DD-r2SCANH predicts that the Fe_Zr defect in cubic V2ZrO7 (Pa-3) (1 out of 4) has a total spin magnetic moment of the cell of 2 Bohr magnetons and a maximum site-projected spin moment of 2.033 Bohr magnetons.